Computed values

VSnS4 (P3m1, trigonal), +0.5% isotropic strain within the (0001) plane; PBE+D3(BJ); unit cell dimension a 3.488 angstrom; c-axis length 11.36 angstrom; ρ 4.134 g/cc; nearest-neighbor distance averaged over all atoms 2.472 angstrom; minimum first-shell distance around V 2.408 angstrom; longest V bond length in the first coordination shell 2.414 angstrom
Na2CoSe2O8 (C2/c); PBE+U; unit cell dimension a 10.41 angstrom; b 8.544 angstrom; c-axis length 9.535 angstrom; conventional-cell β 119.7 deg
α-SnO (P4/nmm), -1.2% biaxial strain in the (001) plane; PBE+D3(BJ); unit cell dimension a 3.792 angstrom; c-axis length 4.780 angstrom; ρ 6.509 g/cc; nearest-neighbor distance averaged over all atoms 2.232 angstrom; minimum first-shell distance around O 2.232 angstrom; longest O bond length in the first coordination shell 2.232 angstrom; vs experiment: unstrained SnO (litharge type (B10), P4/nmm): a = 3.796 Å; unstrained SnO (tetragonal, P4/nmm): density = 6.446 g/cm³
rock-salt NbC (Fm-3m); PBE; unit cell dimension a 4.483 angstrom; ρ 7.736 g/cc; nearest-neighbor distance averaged over all atoms 2.241 angstrom; minimum first-shell distance around Nb 2.241 angstrom; longest Nb bond length in the first coordination shell 2.241 angstrom; vs experiment: a = 4.47 Å (face centered cubic), density = 7.82 g/cm³ (cubic, 298 K)
ordered La4N2S1.5Se1.5 (Pm, monoclinic), -0.75% isotropic strain within the (001) plane; PBEsol; unit cell dimension a 6.999 angstrom; b 4.014 angstrom; c-axis length 15.48 angstrom; ρ 5.729 g/cc; nearest-neighbor distance averaged over all atoms 2.562 angstrom; minimum first-shell distance around N 2.330 angstrom
ordered Sc0.5In0.5N (R-3m, rhombohedral), -2% isotropic strain within the (0001) plane; PBE; unit cell dimension a 3.220 angstrom; c-axis length 15.93 angstrom; ρ 6.539 g/cc; nearest-neighbor distance averaged over all atoms 2.265 angstrom; minimum first-shell distance around In 2.325 angstrom; longest In bond length in the first coordination shell 2.325 angstrom
trigonal Se; PBE (remark: doubtful); unit cell dimension a 4.504 angstrom; vs experiment: a = 4.36, c = 4.95 Å (298 K, crystalline)
NbWTe4 (P-6m2, hexagonal), -1% isotropic strain within the (0001) plane; rev-vdW-DF2; unit cell dimension a 3.565 angstrom; c-axis length 14.00 angstrom; ρ 8.485 g/cc; nearest-neighbor distance averaged over all atoms 2.765 angstrom; minimum first-shell distance around W 2.742 angstrom; longest W bond length in the first coordination shell 2.742 angstrom
TaNbCo4 (P-3m1); PBE; unit cell dimension a 4.774 angstrom; c-axis length 7.739 angstrom
FeNi2O4 (Fd-3m, cubic); PBE (remark: doubtful); unit cell dimension a 8.107 angstrom; ρ 5.915 g/cc; nearest-neighbor distance averaged over all atoms 1.859 angstrom; minimum first-shell distance around O 1.803 angstrom; longest O bond length in the first coordination shell 2.000 angstrom
BaZrAl4Ge4 (P2/m, monoclinic), -0.5% isotropic strain within the (001) plane; PBE; unit cell dimension a 6.986 angstrom; b 4.246 angstrom; c-axis length 7.440 angstrom; ρ 4.718 g/cc; nearest-neighbor distance averaged over all atoms 2.632 angstrom; minimum first-shell distance around Ba 3.129 angstrom
BaNaAgSnSe4 (C2), at 2 GPa; PBE; unit cell dimension a 10.48 angstrom; b 8.165 angstrom; c-axis length 7.422 angstrom; ρ 5.182 g/cc; nearest-neighbor distance averaged over all atoms 2.705 angstrom; minimum first-shell distance around Ba 3.399 angstrom
Ca2AlTaO6 (I4/m, tetragonal), at a pressure of 16 GPa; LDA; unit cell dimension a 5.162 angstrom; c-axis length 7.543 angstrom; ρ 6.346 g/cc; nearest-neighbor distance averaged over all atoms 1.941 angstrom; minimum first-shell distance around O 1.830 angstrom; longest O bond length in the first coordination shell 1.938 angstrom
Ti2Nb2CoRu3 (Fmmm, orthorhombic), -2.25% isotropic strain within the (100) plane; PBEsol (remark: doubtful); unit cell dimension a 6.359 angstrom; b 8.457 angstrom; c-axis length 8.530 angstrom; ρ 9.320 g/cc; nearest-neighbor distance averaged over all atoms 2.645 angstrom; minimum first-shell distance around Nb 2.645 angstrom
ordered Ba1.5Sr0.5OI2 (Cm, monoclinic), uniaxial [010] strain of -2.4%; PBE; unit cell dimension a 15.58 angstrom; b 6.652 angstrom; c-axis length 7.937 angstrom; ρ 4.732 g/cc; nearest-neighbor distance averaged over all atoms 2.888 angstrom; minimum first-shell distance around O 2.384 angstrom
Na11Ag3Fe2O9 (P3, trigonal); PBE+U; unit cell dimension a 6.633 angstrom; c-axis length 11.44 angstrom